{"compound": "β-trisilicon tetranitride", "system": "N-site O, on the N site with 3 Si neighbours at a mean 1.73 Å, net spin 1 μB at charge 0 and 0 μB at charge -1", "method": "HISS", "remark": "one charge is never the lowest (negative U); such values missed their lab check", "reorganisation energy λ for q = 0, starting at the q = -1 equilibrium geometry [eV]": 1.33, "electron–phonon coupling strength (Huang–Rhys factor) in charge state 0, from the geometry of charge state -1": 25, "effective mode energy in charge state 0, one-dimensional 0/-1 configuration coordinate [meV]": 49, "reorganisation energy λ for q = -1, starting at the q = 0 equilibrium geometry [eV]": 1.36, "electron–phonon coupling strength (Huang–Rhys factor) in charge state -1, from the geometry of charge state 0": 25, "effective mode energy in charge state -1, one-dimensional 0/-1 configuration coordinate [meV]": 50}
{"compound": "4H-carborundum", "space_group": "P6₃mc, No. 186", "system": "Si-site Nb, on the quasi-cubic site of Si, net spin 0 μB at charge +1 and 1 μB at charge 0", "method": "DD-r²SCAN", "remark": "such values missed their lab check", "reorganisation energy λ for q = +1, starting at the q = 0 equilibrium geometry [eV]": 0.37, "electron–phonon coupling strength (Huang–Rhys factor) in charge state +1, from the geometry of charge state 0": 6.8, "effective mode energy in charge state +1, one-dimensional +1/0 configuration coordinate [meV]": 47, "reorganisation energy λ for q = 0, starting at the q = +1 equilibrium geometry [eV]": 0.35, "electron–phonon coupling strength (Huang–Rhys factor) in charge state 0, from the geometry of charge state +1": 6.6, "effective mode energy in charge state 0, one-dimensional +1/0 configuration coordinate [meV]": 44}
{"compound": "monoclinic hafnium dioxide", "space_group": "P2₁/c, No. 14", "system": "F interstitial defect, net spin 1 μB at charge 0 and 0 μB at charge -1, in a metastable form at charge -1", "method": "DD-r²SCAN", "remark": "such values missed their lab check", "reorganisation energy λ for q = 0, starting at the q = -1 equilibrium geometry [eV]": 1.61, "electron–phonon coupling strength (Huang–Rhys factor) in charge state 0, from the geometry of charge state -1": 54, "effective mode energy in charge state 0, one-dimensional 0/-1 configuration coordinate [meV]": 26, "reorganisation energy λ for q = -1, starting at the q = 0 equilibrium geometry [eV]": 1.92, "electron–phonon coupling strength (Huang–Rhys factor) in charge state -1, from the geometry of charge state 0": 60, "effective mode energy in charge state -1, one-dimensional 0/-1 configuration coordinate [meV]": 29}
{"compound": "diamond cubic Si", "space_group": "Fd-3m", "system": "interstitial Ta, net spin 3 μB at charge +2 and 2 μB at charge +1", "method": "r²SCAN", "remark": "the spin is unsure; such values missed their lab check", "reorganisation energy λ for q = +2, starting at the q = +1 equilibrium geometry [eV]": 0.07, "electron–phonon coupling strength (Huang–Rhys factor) in charge state +2, from the geometry of charge state +1": 2.5, "effective mode energy in charge state +2, one-dimensional +2/+1 configuration coordinate [meV]": 27, "reorganisation energy λ for q = +1, starting at the q = +2 equilibrium geometry [eV]": 0.07, "electron–phonon coupling strength (Huang–Rhys factor) in charge state +1, from the geometry of charge state +2": 2.4, "effective mode energy in charge state +1, one-dimensional +2/+1 configuration coordinate [meV]": 28}
{"compound": "wurtzite gallium mononitride", "space_group": "P6₃mc, No. 186", "system": "pair made of Ga-site Sc and the Ga vacancy, net spin 2 μB at charge +1 and 3 μB at charge 0", "method": "HISS", "remark": "may be a broken-symmetry spin state; the spin is unsure; the pair isn't bound at some charges; such values missed their lab check", "reorganisation energy λ for q = +1, starting at the q = 0 equilibrium geometry [eV]": 0.66, "electron–phonon coupling strength (Huang–Rhys factor) in charge state +1, from the geometry of charge state 0": 15, "effective mode energy in charge state +1, one-dimensional +1/0 configuration coordinate [meV]": 38, "reorganisation energy λ for q = 0, starting at the q = +1 equilibrium geometry [eV]": 0.61, "electron–phonon coupling strength (Huang–Rhys factor) in charge state 0, from the geometry of charge state +1": 14, "effective mode energy in charge state 0, one-dimensional +1/0 configuration coordinate [meV]": 39}
{"compound": "hexagonal La2O3", "space_group": "P-3m1", "system": "Y on La's site, net spin 0 μB at charge 0 and 1 μB at charge -1", "method": "DD-r²SCAN", "remark": "such values missed their lab check", "reorganisation energy λ for q = 0, starting at the q = -1 equilibrium geometry [eV]": 1.09, "electron–phonon coupling strength (Huang–Rhys factor) in charge state 0, from the geometry of charge state -1": 35, "effective mode energy in charge state 0, one-dimensional 0/-1 configuration coordinate [meV]": 26, "effective mode energy in charge state -1, one-dimensional 0/-1 configuration coordinate [meV]": 24}
{"compound": "hafnon (hafnium(IV) silicate)", "system": "Si vacancy, net spin 2 μB at charge 0 and 1 μB at charge -1", "method": "HSE06", "remark": "the same atoms are lower as another defect; such values missed their lab check", "reorganisation energy λ for q = 0, starting at the q = -1 equilibrium geometry [eV]": 1.31, "electron–phonon coupling strength (Huang–Rhys factor) in charge state 0, from the geometry of charge state -1": 38, "effective mode energy in charge state 0, one-dimensional 0/-1 configuration coordinate [meV]": 28, "reorganisation energy λ for q = -1, starting at the q = 0 equilibrium geometry [eV]": 1.60, "electron–phonon coupling strength (Huang–Rhys factor) in charge state -1, from the geometry of charge state 0": 41, "effective mode energy in charge state -1, one-dimensional 0/-1 configuration coordinate [meV]": 35}
{"compound": "cubic diamond (carbon)", "system": "substitutional Al impurity, net spin 1 μB at charge 0 and 0 μB at charge -1", "method": "HISS", "remark": "such values missed their lab check", "reorganisation energy λ for q = 0, starting at the q = -1 equilibrium geometry [eV]": 0.28, "electron–phonon coupling strength (Huang–Rhys factor) in charge state 0, from the geometry of charge state -1": 2.4, "effective mode energy in charge state 0, one-dimensional 0/-1 configuration coordinate [meV]": 113, "reorganisation energy λ for q = -1, starting at the q = 0 equilibrium geometry [eV]": 0.32, "electron–phonon coupling strength (Huang–Rhys factor) in charge state -1, from the geometry of charge state 0": 2.5, "effective mode energy in charge state -1, one-dimensional 0/-1 configuration coordinate [meV]": 129}
{"compound": "alpha-quartz SiO2", "space_group": "P3221", "system": "interstitial Au, net spin 1 μB at charge 0 and 0 μB at charge -1, in a metastable form at charge -1", "method": "DD-r²SCAN", "remark": "one charge is never the lowest (negative U); such values missed their lab check", "reorganisation energy λ for q = 0, starting at the q = -1 equilibrium geometry [eV]": 1.32, "electron–phonon coupling strength (Huang–Rhys factor) in charge state 0, from the geometry of charge state -1": 40, "effective mode energy in charge state 0, one-dimensional 0/-1 configuration coordinate [meV]": 26, "reorganisation energy λ for q = -1, starting at the q = 0 equilibrium geometry [eV]": 1.51, "electron–phonon coupling strength (Huang–Rhys factor) in charge state -1, from the geometry of charge state 0": 41, "effective mode energy in charge state -1, one-dimensional 0/-1 configuration coordinate [meV]": 31}
{"compound": "monoclinic zirconium oxide", "system": "O-site Te, on the O site with 3 Zr neighbours at a mean 2.09 Å, net spin 0 μB at charge 0 and 1 μB at charge -1", "method": "DD-r²SCAN", "remark": "from an extrapolated curve; such values missed their lab check", "reorganisation energy λ for q = -1, starting at the q = 0 equilibrium geometry [eV]": 0.71, "electron–phonon coupling strength (Huang–Rhys factor) in charge state -1, from the geometry of charge state 0": 16}
{"compound": "α-aluminium oxide", "system": "Ru interstitial defect, net spin 1 μB at charge +1 and 2 μB at charge 0", "method": "HISS", "remark": "the spin is unsure; such values missed their lab check", "reorganisation energy λ for q = +1, starting at the q = 0 equilibrium geometry [eV]": 1.68, "electron–phonon coupling strength (Huang–Rhys factor) in charge state +1, from the geometry of charge state 0": 22, "effective mode energy in charge state +1, one-dimensional +1/0 configuration coordinate [meV]": 68, "reorganisation energy λ for q = 0, starting at the q = +1 equilibrium geometry [eV]": 1.73, "electron–phonon coupling strength (Huang–Rhys factor) in charge state 0, from the geometry of charge state +1": 24, "effective mode energy in charge state 0, one-dimensional +1/0 configuration coordinate [meV]": 65}
{"compound": "InGaZnO₄ (indium gallium zinc oxide)", "space_group": "P2/m, No. 10", "system": "N interstitial defect, with its cations ordered, net spin 0 μB at charge +3 and 1 μB at charge +2", "method": "r²SCAN", "remark": "a lower electronic state was found; an unsure charge correction; such values missed their lab check", "reorganisation energy λ for q = +3, starting at the q = +2 equilibrium geometry [eV]": 0.96, "electron–phonon coupling strength (Huang–Rhys factor) in charge state +3, from the geometry of charge state +2": 29, "effective mode energy in charge state +3, one-dimensional +3/+2 configuration coordinate [meV]": 28, "reorganisation energy λ for q = +2, starting at the q = +3 equilibrium geometry [eV]": 1.28, "electron–phonon coupling strength (Huang–Rhys factor) in charge state +2, from the geometry of charge state +3": 38, "effective mode energy in charge state +2, one-dimensional +3/+2 configuration coordinate [meV]": 29}